Au3NbS3Se [R3m, No. 160]
functional: PET-OMat-S (machine-learned potential)
elastic constant C44: 19.41 GPa
Poisson's ratio (Hill average): 0.299
longitudinal speed of sound in a polycrystal: 2.916 km/s
transverse speed of sound in a polycrystal: 1.562 km/s
elastic Debye temperature: 172.2 K

RbCdInCl6 [P312]
functional: PET-MAD-S 1.6+D3(BJ) (machine-learned potential)
elastic constant C44: 9.06 GPa
Poisson's ratio (Hill average): 0.325
longitudinal speed of sound in a polycrystal: 2.955 km/s
transverse speed of sound in a polycrystal: 1.504 km/s
elastic Debye temperature: 160.3 K

SrTaNO2 [P4mm, No. 99]
functional: SevenNet-l3i5 (machine-learned potential)
elastic constant C44: 82.85 GPa
Poisson's ratio (Hill average): 0.264
longitudinal speed of sound in a polycrystal: 5.549 km/s
transverse speed of sound in a polycrystal: 3.143 km/s
elastic Debye temperature: 434.6 K

CuIn2SbSe2 [I-4m2, No. 119], cell parameters taken from CuIn2AsSe2
functional: DFT (PBEsol)
elastic constant C44: 20.60 GPa
Poisson's ratio (Hill average): 0.395
longitudinal speed of sound in a polycrystal: 3.986 km/s
transverse speed of sound in a polycrystal: 1.661 km/s
elastic Debye temperature: 190.2 K

ordered Ti2In0.5Ga0.5C [R-3m, No. 166]
functional: PET-MAD-S 1.6 (machine-learned potential)
elastic constant C44: 89.10 GPa
Poisson's ratio (Hill average): 0.210
longitudinal speed of sound in a polycrystal: 6.709 km/s
transverse speed of sound in a polycrystal: 4.063 km/s
elastic Debye temperature: 550.8 K

Be4CdSe2Te3 [R3m, No. 160]
functional: PET-OMat-S (machine-learned potential)
elastic constant C44: 27.64 GPa
Poisson's ratio (Hill average): 0.254
longitudinal speed of sound in a polycrystal: 4.412 km/s
transverse speed of sound in a polycrystal: 2.534 km/s
elastic Debye temperature: 295.0 K

NiCo6Ge [P-6m2, No. 187]
functional: PET-OMat-S (machine-learned potential)
elastic constant C44: 69.80 GPa
Poisson's ratio (Hill average): 0.307
longitudinal speed of sound in a polycrystal: 5.638 km/s
transverse speed of sound in a polycrystal: 2.974 km/s
elastic Debye temperature: 443.6 K

BaCaBiBr [R-3m]
functional: SevenNet-0 (machine-learned potential)
elastic constant C44: 13.08 GPa
Poisson's ratio (Hill average): 0.365
longitudinal speed of sound in a polycrystal: 2.805 km/s
transverse speed of sound in a polycrystal: 1.291 km/s
elastic Debye temperature: 126.0 K

Sr2CuGe [R3m, No. 160]
functional: MACE-MPA-0 (machine-learned potential)
elastic constant C44: 6.31 GPa
Poisson's ratio (Hill average): 0.268
longitudinal speed of sound in a polycrystal: 3.233 km/s
transverse speed of sound in a polycrystal: 1.820 km/s
elastic Debye temperature: 187.7 K

MgNa2SnS4 [P-42m, No. 111]
functional: PET-OMAD-S (machine-learned potential)
elastic constant C44: 4.73 GPa
Poisson's ratio (Hill average): 0.398

Sr2CoZnO2S2 [P3m1, No. 156]
functional: MACE-MPA-0 (machine-learned potential)
elastic constant C44: 28.38 GPa
Poisson's ratio (Hill average): 0.291
longitudinal speed of sound in a polycrystal: 4.687 km/s
transverse speed of sound in a polycrystal: 2.545 km/s
elastic Debye temperature: 315.4 K

NbC (niobium carbide) [P-6m2, No. 187]
functional: MACE-MPA-0 (machine-learned potential)
elastic constant C44: 48.58 GPa
Poisson's ratio (Hill average): 0.389
lab value: NbC (cubic, Fm-3m): Poisson's ratio = 0.22 (293 K)

BaCaPt [P4/nmm, No. 129]
functional: SOGGA
elastic constant C44: 12.16 GPa
Poisson's ratio (Hill average): 0.334
longitudinal speed of sound in a polycrystal: 2.860 km/s
transverse speed of sound in a polycrystal: 1.429 km/s
elastic Debye temperature: 154.2 K

La3Zr3Pd8 [R3, No. 146]
functional: PET-OMAD-S (machine-learned potential)
elastic constant C44: 8.96 GPa
Poisson's ratio (Hill average): 0.443
longitudinal speed of sound in a polycrystal: 3.464 km/s
transverse speed of sound in a polycrystal: 1.105 km/s
elastic Debye temperature: 137.6 K

GdPtAl4Ge2 [R-3m, No. 166]
functional: SevenNet-l3i5 (machine-learned potential)
elastic constant C44: 29.69 GPa
Poisson's ratio (Hill average): 0.370
longitudinal speed of sound in a polycrystal: 4.470 km/s
transverse speed of sound in a polycrystal: 2.028 km/s
elastic Debye temperature: 251.1 K

NiHgC6N6 [Fm-3m, No. 225]
functional: hybrid DFT (HSE06)
elastic constant C44: 4.44 GPa
Poisson's ratio (Hill average): 0.432
longitudinal speed of sound in a polycrystal: 5.027 km/s
transverse speed of sound in a polycrystal: 1.734 km/s
elastic Debye temperature: 208.0 K